crystal	system	theory	remark	O-H stretching mode frequency (harmonic) [cm⁻¹]	d_O-H [Å]	H Bader charge [e]
interstitial hydrogen in amorphous indium gallium zinc oxide (In:Ga:Zn = 5:1:3)	in charge state +1, bonded as H–O(Zn)(In)2 with O–Zn 2.10 Å and O–In 2.16, 2.23 Å, next O 2.06 Å from H	r²SCAN	a learned potential made the glass; this method's wavenumbers just missed their lab check	3510	0.977	0.59